First-principles data

CCSD(T)//ωB97X-D3(BJ) run on the gas-phase protolysis WOCl4 + CH3SH → WO(CH3S)Cl3 + HCl (remark: the same calculation in ωB97M-V missed its lab check on transition metals' reaction enthalpies) finished: reaction enthalpy at 298 K = 2.0 kJ/mol
r2SCAN run on HfSiO4 (I41/amd), Zr migration by the interstitial mechanism, path: the lowest for long-range travel along one line, charge +2 (remark: not checked against measurements) finished: migration barrier = 0.24 eV, migration volume (positive if pressure raises the barrier) = 1.6 Å³, slope of the migration barrier with tensile biaxial strain in the (001) plane = 4 meV/%, slope of the migration barrier with tensile strain under uniaxial stress along [100] (minimum over orientations) = -61 meV/%, slope of the migration barrier with tensile strain under uniaxial stress along [100] (maximum over orientations) = 65 meV/%